{"compound": "tetragonal Ga2Ir3Nb", "space_group": "No. 123", "system": "5 GPa", "method": "DFT (r2SCAN)", "remark": "doubtful", "G_Hill [GPa]": 125.7, "Hill-averaged Young's modulus [GPa]": 328.9, "single-crystal elastic constant C11 [GPa]": 475.0, "single-crystal elastic constant C12 [GPa]": 163.8, "Poisson's ratio ν_H in the Hill approximation": 0.308, "aggregate compressional wave velocity V_P [km/s]": 5.362}
{"compound": "tetragonal Ti7Ir", "space_group": "No. 139", "method": "SevenNet-l3i5 (machine-learned potential)", "remark": "doubtful: it relaxed to a cell whose proportions differ from the given one's by over 8%", "G_Hill [GPa]": 9.49, "Hill-averaged Young's modulus [GPa]": 27.47, "ΔE (vs. Fm-3m phase) [meV atom⁻¹]": -42.12, "Poisson's ratio ν_H in the Hill approximation": 0.448, "aggregate compressional wave velocity V_P [km/s]": 3.908, "transverse sound velocity v_t of the polycrystalline aggregate [km/s]": 1.201}
{"compound": "Ir3Co2", "space_group": "Cmmm", "method": "DFT (r2SCAN)", "remark": "doubtful", "G_Hill [GPa]": 157.8, "Hill-averaged Young's modulus [GPa]": 402.0, "Poisson's ratio ν_H in the Hill approximation": 0.274, "aggregate compressional wave velocity V_P [km/s]": 5.344, "transverse sound velocity v_t of the polycrystalline aggregate [km/s]": 2.981, "Debye temperature from elastic wave velocities [K]": 420.3}
{"compound": "monoclinic InMg3Zn4La4", "space_group": "No. 6", "method": "PET-OMat-S (machine-learned potential)", "G_Hill [GPa]": 13.94, "Hill-averaged Young's modulus [GPa]": 37.81, "Poisson's ratio ν_H in the Hill approximation": 0.356, "aggregate compressional wave velocity V_P [km/s]": 3.389, "transverse sound velocity v_t of the polycrystalline aggregate [km/s]": 1.603, "Debye temperature from elastic wave velocities [K]": 182.1}